DFT results

## Rh2Si in Pnma, silicon-site tin (SnSi), sublattice concentration 1/8
DFT (PBEsol) results
substitutional energy: 1.77 eV

## Sn4Cu3MgCa2 in C222, calcium-site hafnium (HfCa), sublattice concentration 1/6
r2SCAN meta-GGA results
substitutional energy: 2.02 eV

## AlB2-type TiB2 in P6/mmm, Al substituting for Ti, 1 in 8
r²SCAN+SOC results
substitutional energy: 3.57 eV

## Co3RhLa2As4 in C222, arsenic-site bismuth (BiAs) (site 1 of 3), sublattice concentration 1/12
AM05 results
remark: doubtful: it includes the strain energy of another functional's geometry
substitutional energy: 2.18 eV

## CoTa2Si2 in C2/m, cobalt-site manganese (MnCo), sublattice concentration 1/6
DFT (PBEsol) results
substitutional energy: 0.64 eV

## CeSi2 in I41/amd, Ge substituting for Si, 1 in 20
PET-OMat-S (machine-learned potential) results
substitutional energy: 0.23 eV

## Mo4Ta3Ti in P4/mmm, tantalum-site hafnium (HfTa) (site 2 of 3), sublattice concentration 1/12
BEEF-vdW results
substitutional energy: 0.54 eV

## NiPdGe in P4/nmm, germanium-site arsenic (AsGe), sublattice concentration 1/8
DFT (PBEsol) results
substitutional energy: 0.53 eV

## In2FeY6 in P-62m, indium-site aluminum (AlIn), sublattice concentration 1/6
MACE-MPA-0 (machine-learned potential) results
substitutional energy: 0.38 eV

## Pt2SrBa3O9 in P-3m1, barium-site potassium (KBa) (9-fold site), sublattice concentration 1/6
DFT (PBEsol) results
substitutional energy: 3.78 eV

## monoclinic As2Se3 in P21/c, Pb substituting for As (site 2 of 2), 1 in 16
rVV10 results
remark: doubtful
substitutional energy: 0.04 eV

## Hf3Ge2 in P4/mbm, germanium-site chromium (CrGe), sublattice concentration 1/12
PET-OMat-S (machine-learned potential) results
substitutional energy: 2.43 eV

## MgLa2YO in P4/mmm, N substituting for O, 1 in 6
SevenNet-l3i5 (machine-learned potential) results
substitutional energy: 2.38 eV

## perovskite gadolinium chromite, oxygen-site nitrogen (NO) (4-fold site), sublattice concentration 1/24
DFT (PBEsol) results
remark: not the ground state
substitutional energy: 3.35 eV

## CuPd2Mg5 in Pbam, magnesium-site aluminum (AlMg) (13-fold site), sublattice concentration 1/20
r²SCAN+rVV10 results
substitutional energy: -0.45 eV

## Ag2MgGeO4 in I-4, magnesium-site gold (AuMg), sublattice concentration 1/4
MACE-MPA-0 (machine-learned potential) results
substitutional energy: 6.35 eV

## Nb2SC MAX phase, sulfur-site selenium (SeS), sublattice concentration 1/8
PET-OMAD-S (machine-learned potential) results
substitutional energy: 0.73 eV

## α-tin monoxide in P4/nmm, tin-site lead (PbSn), sublattice concentration 1/16
MACE-MPA-0 (machine-learned potential) results
remark: doubtful: it includes the strain energy of another functional's geometry
substitutional energy: 0.04 eV

## ReMoS3Te in Pm, molybdenum-site antimony (SbMo) (3-fold site), sublattice concentration 1/4
HSE06 hybrid DFT results
remark: doubtful: it includes the strain energy of another functional's geometry
substitutional energy: 3.50 eV

## ordered CaMg0.5Zn0.5Bi2 in C2, zinc-site gold (AuZn), sublattice concentration 1/4
DFT (PBEsol) results
substitutional energy: -0.63 eV

## Hf5RuZn4 in P4/mmm, Zr substituting for Hf (site 1 of 3), 1 in 20
WC results
remark: doubtful: it includes the strain energy of another functional's geometry
substitutional energy: -0.11 eV

## Rb2PoCl6 in I4/m, polonium-site tellurium (TePo), sublattice concentration 1/4
r2SCAN meta-GGA results
substitutional energy: 0.76 eV

## Ti4C2GeSn in P-6m2, Mg substituting for Sn, 1 in 4
MACE-MPA-0 (machine-learned potential) results
substitutional energy: 0.80 eV

## RuSn2 in I4/mcm, Bi substituting for Ru, 1 in 8
DFT (PBEsol) results
substitutional energy: 2.07 eV

## Ga4HgSb4Se in Cm, antimony-site sulfur (SSb) (site 4 of 4), sublattice concentration 1/12
HSE06 hybrid DFT results
remark: doubtful
substitutional energy: 0.46 eV

## ordered Mg0.75Zn0.25O in P-43m, oxygen-site nitrogen (NO), sublattice concentration 1/16
HSE06 hybrid DFT results
remark: doubtful: it includes the strain energy of another functional's geometry
substitutional energy: 6.08 eV

## tetragonal strontium titanate in I4/mcm, oxygen-site hydrogen (HO) (6-fold site), sublattice concentration 1/24
MACE-MPA-0 (machine-learned potential) results
substitutional energy: 3.88 eV

## A15 IrCr3, iridium-site zinc (ZnIr), sublattice concentration 1/8
r²SCAN+rVV10+SOC results
substitutional energy: 0.90 eV

## AgGa6Sn in P4/mmm, Cu substituting for Ag, 1 in 4
PET-MAD-S 1.6 (machine-learned potential) results
substitutional energy: 0.15 eV

## ordered Mg0.5Zn0.5La2 in P4/mmm, magnesium-site tin (SnMg), sublattice concentration 1/4
BLYP results
remark: doubtful: it includes the strain energy of another functional's geometry
substitutional energy: -0.98 eV

## Zr12HfMg3 in P4/mmm, magnesium-site copper (CuMg) (site 1 of 2), sublattice concentration 1/6
r2SCAN meta-GGA results
substitutional energy: 0.30 eV

## GaCaLiN2 in P21/c, nitrogen-site phosphorus (PN) (site 2 of 2), sublattice concentration 1/16
r2SCAN meta-GGA results
substitutional energy: 1.48 eV